Calculated properties

Compound & Space group & System & Method & Remark & Magnetic moment [μB per atom] \\
\hline
NiFe & Pmma & (001) surface, 12.9 Å film & r2SCAN & - & 1.8 \\
Mn$_{3}$Sn(0001) slab & P6$_{3}$/mmc & 4.3 Å slab & PBE & - & 2.5 \\
CoAuIn$_{2}$ & Cmmm & - & r2SCAN & doubtful & 0.4 \\
hexagonal close-packed nickel(10$\bar{1}$0) slab & - & 12.9 Å slab & r2SCAN & - & 0.7 \\
cobalt & - & (0001)-oriented film, ~14 Å thick & PBE & - & 1.6 \\
MnFe$_{2}$Co(110) slab & P4mm & 3.9 Å slab & LDA & - & 2.7 \\
TiNbO$_{4}$ & I$\bar{4}$m2 & - & BLYP & - & 0.1 \\
IrNi$_{2}$Au(110) slab & Pmmm & 4.3 Å slab & PBE & doubtful & 0.7 \\